Calculated properties

r2SCAN run on Nb10FeCo (I4/mmm, #139) finished: magnetization M = 0.13 μ_B/atom
vdW-DF2 run on AuBiCo6In4 (P3m1, #156) finished: magnetization M = 0.50 μ_B/atom
HSE06 run on SrV2O5 (Pmmn) finished: magnetization M = 0.00 μ_B/atom
BLYP run on AlB2-type MnB2 (remark: not the ground state) finished: magnetization M = 0.67 μ_B/atom [experiment: saturation moment per atom 0.0633 μB (AlB2 type)]